Q: What does PET-OMat-S (machine-learned potential) give for La₄AsTe₃ (R-3m)?
A: The min. optical phonon freq. at Γ (imag. as negative) is 52.48 cm^-1.

Q: What does PBEsol give for Ni₇Ti (P-6m2)?
A: The min. optical phonon freq. at Γ (imag. as negative) is 136.9 cm^-1.

Task: estimate the r²SCAN result for TaO2 (I41/a).
Answer: min. optical phonon freq. at Γ (imag. as negative) 54.50 cm^-1

Q: What does PET-OMAD-S+D3(BJ) (machine-learned potential) give for NaCd2InSe4 (I-42m)?
A: The min. optical phonon freq. at Γ (imag. as negative) is 34.19 cm^-1.

Task: estimate the PET-OMAD-S (machine-learned potential) result for RhAgRb₂Cl₆ (Fm-3m).
Answer: min. optical phonon freq. at Γ (imag. as negative) -31.18 cm^-1

Q: What does PET-OMat-S (machine-learned potential) give for GaZnMg (I4mm) (remark: doubtful: it relaxed to a cell whose proportions differ from the given one's by over 8%)?
A: The min. optical phonon freq. at Γ (imag. as negative) is 96.19 cm^-1.

Task: estimate the PET-OMat-S (machine-learned potential) result for Ir₂Ta (Cmmm).
Answer: min. optical phonon freq. at Γ (imag. as negative) 62.75 cm^-1

Q: What does rVV10 give for CH₃N₃O₂Se (P-1)?
A: The min. optical phonon freq. at Γ (imag. as negative) is 51.30 cm^-1.

Q: What does HSE06 give for ZnTaNi2 (P4/mmm)?
A: The min. optical phonon freq. at Γ (imag. as negative) is 123.7 cm^-1.

Q: What does r²SCAN give for CoCuAl2 (P4/mmm) (on the lattice of RuCuAl2)?
A: The min. optical phonon freq. at Γ (imag. as negative) is 146.4 cm^-1.

Q: What does r²SCAN give for Ca₂Cs₂AsSb (P4mm)?
A: The min. optical phonon freq. at Γ (imag. as negative) is 38.58 cm^-1.

Task: estimate the PBEsol result for Y₂MgSiO₆ (R-3).
Answer: min. optical phonon freq. at Γ (imag. as negative) 85.62 cm^-1, ⟨ε∞⟩ 4.227, long-wavelength index of refraction (isotropic average) 2.056 and Δn (ne − no) -0.043